First-principles data

BiSbO4 [Cmmm] / DFT-r2SCAN / direction-averaged hole mass mh (harmonic mean) 0.703 m_0
SnGeSeTe [R3m], -0.5% biaxial strain in the (11-20) plane / DFT (LDA) / direction-averaged hole mass mh (harmonic mean) 0.174 m_0
Zn3InScO6 [R3m], on the lattice of Zn3InAlO6 / DFT-r2SCAN / direction-averaged hole mass mh (harmonic mean) 1.122 m_0
CaBaF2Cl2 [R-3m], at 4 GPa / DFT-PBE / direction-averaged hole mass mh (harmonic mean) 3.362 m_0
BiCoZr [F-43m], +3% biaxial strain in the (110) plane / DFT (LDA) / direction-averaged hole mass mh (harmonic mean) 0.375 m_0
ordered AlP0.5Sb0.5 [P3m1] / PBEsol+D3 / direction-averaged hole mass mh (harmonic mean) 0.265 m_0
AgSbCl4 [C2/m], +1% biaxial strain in the (100) plane / PBE+D3(BJ) (remark: doubtful) / direction-averaged hole mass mh (harmonic mean) 2.183 m_0
Ga3P2As [Imm2], -2.4% uniaxial strain along [001] / DFT-r2SCAN / direction-averaged hole mass mh (harmonic mean) 0.192 m_0 / elastic strain energy 3.697 meV/atom / uniaxial stress σ (positive in tension) -2.248 GPa
BaTe2 [I4/mcm] / DFT-r2SCAN / direction-averaged hole mass mh (harmonic mean) 0.410 m_0
MgGeO2 [P3m1] / vdW-DF-C09 / direction-averaged hole mass mh (harmonic mean) 2.695 m_0
ordered Hf0.4Ti0.6O2 [R-3m] / RPBE / direction-averaged hole mass mh (harmonic mean) 0.691 m_0
ordered Hf0.25Ti0.75O2 [P2], +3% biaxial strain in the (001) plane / DFT-PBE / direction-averaged hole mass mh (harmonic mean) 1.765 m_0
GaB3P4 [Amm2], Ima2 order / PW91 / direction-averaged hole mass mh (harmonic mean) 0.257 m_0
ordered In0.75Al0.25N [Cm], +0.75% biaxial strain in the (001) plane / TPSS (remark: doubtful: the gap is so narrow that the bands may be inverted) / direction-averaged hole mass mh (harmonic mean) 0.118 m_0
alpha-quartz SiO2, +1% biaxial strain in the (0001) plane / LAK (remark: doubtful) / direction-averaged hole mass mh (harmonic mean) 3.226 m_0
Bi2Ag3SbS6 [P-3m1] / DFT-PBE (remark: doubtful: the gap is so narrow that the bands may be inverted) / direction-averaged hole mass mh (harmonic mean) 0.277 m_0